hydroxylated m-HfO2(-111) with terminal and bridging OH coverages of 2.3 and 2.3 nm⁻², C atom (in C8H11O2Si; bonded to H and 2 C; one of 5 alike) of the adsorbed product of the step O-H* + SiPh(OMe)3 → O-SiPh(OMe)2* + MeOH, adsorption density 0.76 nm⁻² by HSE06 ΔSCF on r²SCAN+rVV10 geometries (remark: not checked against measurements; the product may have lower forms) => core-level C 1s binding-energy shift (relative to C bonded to H and 2 C in gaseous SiPh(OMe)3, a mean over 2 such atoms) -0.56 eV
amorphous SiO2 with 4.1 OH per nm², C atom (in C12H33HfN4; bonded to 3 H and N; C-N 1.44 Å; one of 3 alike) of reacted Hf(NEtMe)4 (turned into C12H33HfN4 (with H from the slab, on O)), coverage 0.69 per nm² by HSE06 ΔSCF on r²SCAN+rVV10 geometries (remark: not checked against measurements; one small patch, and a learned potential made the glass; the surface is metastable, as it has a lower form; other products may be lower) => core-level C 1s binding-energy shift (relative to C bonded to 3 H and N in gaseous Hf(NEtMe)4, a mean over 4 such atoms) -0.78 eV